{"compound": "substitutional Ta on an Hf site near the amorphous HfO2/amorphous SiO2 interface", "system": "layer: amorphous HfO2, distance from interface 2: 0.1 Å, bonded atoms: 7 O", "method": "DFT-HSE06", "remark": "one site in one model; includes a wider rearrangement of the stack; this method missed its lab check", "Et − Ev (+1/-1), a-HfO2 [eV]": 4.16, "energy from the +1/-1 transition level up to the amorphous HfO2 CBM [eV]": 1.39, "Et − Ev (+1/-1), a-SiO2 [eV]": 4.63, "energy from the +1/-1 transition level up to the amorphous SiO2 CBM [eV]": 2.85}
{"compound": "near-interfacial V_O defect with one N atom added, a-HfO2 on a-Al2O3", "system": "z = 0.1 Å into amorphous Al2O3, with z = 0 at interface 1", "method": "DFT-HSE06", "remark": "one site in one model; a metastable level; this method missed its lab check", "Et − Ev (+1/0), a-HfO2 [eV]": 2.68}